DFT results

[r²SCAN ΔSCF on r²SCAN+rVV10 geometries] Ir(111), with a quarter layer of O in fcc hollows (2×2), surface Ir atom (bonded to 9 Ir, and to O of the adsorbate; 1.2 Å below the adsorbate-free surface's top heavy atom) beside reacted H2O2 (split into 2 × OH (on Ir)), coverage 0.98 per nm² (remark: other products may be lower): Ir 4f7/2 core-level binding energy relative to EF (calibrated against one experimental peak) = 60.66 eV, XPS chemical shift of Ir 4f7/2 from the substrate component = -0.14 eV, initial-state part of BE(Ir 4f7/2) − BE(substrate Ir 4f7/2) = -0.20 eV, final-state (screening) contribution to the Ir 4f7/2 binding energy shift from the substrate line = 0.06 eV